{"compound": "A-type lanthanum sesquioxide", "system": "nearest-neighbor Si_La–V_La pair, charge -2", "method": "r²SCAN", "remark": "such values missed their lab check, which had only other elements", "initial-state chemical shift of the La 3d binding energy with respect to the defect-free host, averaged over 2 atoms located 3.2 Å from the center of the defect [eV]": -0.15, "ΔE_B(La 3d) w.r.t. perfect bulk (initial-state approx., 1 atom, 5.9 Å from defect center) [eV]": -0.51}